Calculated properties

## rhombohedral SrCaSeS (R3m, #160)
r²SCAN+rVV10 results
ab-plane hole mass: 0.78 m0
hole effective mass along [001]: 1.0 m0